First-principles data

- slab model of the orthorhombic Pca21 HfO2 (101) surface (free-standing, 8 cation layers), polar direction c, strained -3% along both in-plane directions, no surface passivation, sides designated by the polarization of the bulk-truncated slab: one-shot HSE06 on r²SCAN+rVV10 orbitals and geometries (remark: not checked against measurements) E_bulk(parent crystal, same strain) − E_bulk(monoclinic P21/c, unstrained) 159.9 meV per cation
- a free-standing (011) film of 8 cation layers cut from polar orthorhombic (Pca21) ZrO2, polar axis c, at +3% biaxial strain, bare, faces named by its polarization as cut: one-shot HSE06 on r²SCAN+rVV10 orbitals and geometries (remark: not checked against measurements) E_bulk(parent crystal, same strain) − E_bulk(monoclinic P21/c, unstrained) 125.2 meV per cation